First-principles data

Task: estimate the r2SCAN+rVV10 with HSE06 band edges result for the Zr3GeO8(001) (I-42m)/CdS(11-20) (P63mc) interface.
Answer: valence-band offset (Zr3GeO8 minus CdS) -1.86 eV and conduction-band offset (Zr3GeO8 minus CdS) 1.66 eV

Task: estimate the r2SCAN+rVV10 with HSE06 band edges result for the LaCrO3(110) (Pnma)/FeSe2(001) (Pnnm) interface.
Answer: valence-band offset (LaCrO3 minus FeSe2) -1.22 eV and conduction-band offset (LaCrO3 minus FeSe2) 1.64 eV

Task: estimate the r2SCAN+rVV10 with HSE06 band edges result for BiTeBr on SnSe2 (remark: this method failed a lab check: barrier for holes).
Answer: valence-band offset (SnSe2 minus BiTeBr) 0.407 eV

Q: What does r2SCAN+rVV10 with HSE06 band edges give for the Bi2Se3O10(11-1) (C2/c)/TiO2(100) (P42/mnm) interface (remark: this method missed its lab check)?
A: The conduction-band offset (Bi2Se3O10 minus TiO2) is 1.40 eV.

Q: What does r2SCAN+rVV10 give for LaMg(100) (Pm-3m) on top of TaN(11-20) (P-62m)?
A: The interfacial work of separation is 2.54 J/m2 and the contact potential difference (CPD) is -2.55 eV.

Task: estimate the r2SCAN result for tetragonal Ca2CoAuN (space group P4/mmm, no. 123).
Answer: AFM–PM transition temperature T_N 348 K, mean-field transition temperature T_MF 777 K, magnon energy bandwidth 543 meV and maximum magnon propagation speed 310 km s⁻¹

Task: estimate the r2SCAN result for monoclinic TlAg2CaF8 (space group P2/m, no. 10).
Answer: spin-wave exchange stiffness D 120 meV Å² and micromagnetic exchange stiffness 0.29 pJ/m

Q: What does r2SCAN+rVV10 give for monoclinic NaLiHgTe2 (space group C2/m, no. 12)?
A: The V_zz at the Hg nucleus is -7.08 ×10²¹ V/m², the asymmetry parameter of the electric field gradient at Hg is 0.80, the unsigned quadrupole coupling constant (QCC) of Hg is 66.3 MHz and the position of the highest-frequency peak in the mercury NQR spectrum is 36.5 MHz.

Task: estimate the r2SCAN result for monoclinic VMo2S4 (space group C2/m, no. 12).
Answer: mean Mo spin magnetic moment including the spin polarization it induces 0.41 μB

Task: estimate the r2SCAN result for monoclinic MgZn3Ga (space group P21/m, no. 11).
Answer: universal anisotropy 7.6

Q: What does r2SCAN + spin-orbit coupling give for monoclinic LiRaVF6 (space group C2, no. 5)?
A: The magnetocrystalline anisotropy coefficient is 0.021 MJ/m³ and the E_MAE is 0.018 meV per magnetic atom.

Q: What does r2SCAN + spin-orbit coupling give for orthorhombic FeCl2F (space group Pnna, no. 52)?
A: The orbital magnetic moment of iron with spins along the b axis is 0.026 μB, the orbital magnetic moment of chlorine with spins along the b axis is 0.005 μB, the μ_orb of Fe (spins ∥ a) is 0.023 μB and the μ_orb of Cl (spins ∥ a) is 0.005 μB.